4H-SiC, defect pair of vanadium substituting for Si and Ga substituting for Si, 4H polytype, charge -1, spin 1/2, on the hexagonal site of Si and the quasi-cubic site of Si, about Cs symmetry, nucleus: C with 2 Si at 1.84 Å, 1 V at 1.92 Å and 1 Ga at 2.02 Å, 1.92 Å from the atom with the most spin by PBEsol on HSE06 geometries => A_iso(¹³C) -18.0 MHz, ¹³C anisotropic hyperfine parameter b (A∥ = a + 2b) -1.96 MHz, spin density integrated over the atom's Voronoi cell -0.014 electrons
C in Fd-3m, Pd on C's site, charge -2, spin 1, about C3v symmetry, nucleus: C with 4 C at 1.49 to 1.57 Å, 2.56 Å from the atom with the most spin, mean of 6 alike by PBEsol on HSE06 geometries => A_iso(¹³C) -3.93 MHz, ¹³C anisotropic hyperfine parameter b (A∥ = a + 2b) -0.52 MHz, spin density integrated over the atom's Voronoi cell 0.015 electrons